Calculated properties

Q: What does DFT-r2SCAN give for YPdAgSi2 in I-4m2?
A: The average Bader volume of Y is 15.5 Å^3, the average Bader volume of Pd is 19.5 Å^3, the average Bader volume of Ag is 18.2 Å^3 and the average Bader volume of Si is 17.3 Å^3.

Q: What does r²SCAN+U give for NaMn(SO4)2 in C2/m?
A: The average Bader volume of Na is 8.9 Å^3, the average Bader volume of Mn is 7.8 Å^3, the average Bader volume of S is 3.5 Å^3 and the average Bader volume of O is 15.1 Å^3.

Task: estimate the r²SCAN+rVV10 result for FrPbCl3 in P4/mbm.
Answer: average Bader volume of Fr 45.7 Å^3, average Bader volume of Pb 23.2 Å^3 and average Bader volume of Cl 35.6 Å^3

Q: What does DFT-r2SCAN give for palladium(IV) fluoride in Fdd2?
A: The average Bader volume of Pd is 10.6 Å^3 and the average Bader volume of F is 13.0 Å^3.

Task: estimate the DFT-r2SCAN result for Ta3Nb4Mo in P4/mmm.
Answer: average Bader volume of Ta 18.7 Å^3, average Bader volume of Nb 16.7 Å^3 and average Bader volume of Mo 18.7 Å^3

Task: estimate the DFT-r2SCAN result for NaLiAlF5 in C2/c.
Answer: average Bader volume of Na 9.0 Å^3, average Bader volume of Li 2.8 Å^3, average Bader volume of Al 3.0 Å^3 and average Bader volume of F 15.2 Å^3

Q: What does r²SCAN+rVV10 give for C24H28LiN8S4Sm in I-4?
A: The average Bader volume of Li is 3.9 Å^3, the average Bader volume of Sm is 17.0 Å^3, the average Bader volume of C is 9.1 Å^3, the average Bader volume of N is 14.9 Å^3, the average Bader volume of H is 6.3 Å^3 and the average Bader volume of S is 29.6 Å^3.

Q: What does DFT-r2SCAN give for Ti3VPd in Ima2?
A: The average Bader volume of Ti is 13.3 Å^3, the average Bader volume of V is 15.8 Å^3 and the average Bader volume of Pd is 24.9 Å^3.

Task: estimate the DFT-r2SCAN result for CoAl2 in Fd-3m.
Answer: average Bader volume of Co 24.3 Å^3 and average Bader volume of Al 7.4 Å^3

Task: estimate the r²SCAN+U result for Li2MnGe3O8 in R-3m.
Answer: average Bader volume of Li 3.3 Å^3, average Bader volume of Mn 10.2 Å^3, average Bader volume of Ge 6.2 Å^3 and average Bader volume of O 13.7 Å^3

Q: What does r²SCAN+U+rVV10 give for Cs3Mo2Br9 in P63/mmc?
A: The average Bader volume of Cs is 37.5 Å^3, the average Bader volume of Mo is 15.1 Å^3 and the average Bader volume of Br is 36.2 Å^3.

Q: What does DFT-r2SCAN give for ScRuZn2 in I4/mmm?
A: The average Bader volume of Sc is 10.0 Å^3, the average Bader volume of Ru is 20.3 Å^3 and the average Bader volume of Zn is 14.8 Å^3.